Simulation summary

[PBEsol] Na2ScBiS4 (P2/m, No. 10) (remark: doubtful): effective mass of electrons = 0.86 m_0
[HSEsol] Al3AsSb2 (Pmm2, No. 25): effective mass of electrons = 0.21 m_0
[PBEsol] BaSr2As2 (P-3m1, No. 164): effective mass of electrons = 0.63 m_0
[rMS-RPBEl] NaAlSe2O8 (C2/m, No. 12): effective mass of electrons = 0.62 m_0
[r²SCAN] MgTiRhAl (F-43m, No. 216): effective mass of electrons = 1.38 m_0
[PBEsol] Sr2PbO4 (Cmce, No. 64): effective mass of electrons = 0.53 m_0
[r2SCAN+rVV10] Pb3ZnSe2Te2 (Amm2, No. 38) (remark: doubtful): effective mass of electrons = 0.18 m_0
[r²SCAN] Cs4Zn2SnSi (Amm2, No. 38): effective mass of electrons = 0.47 m_0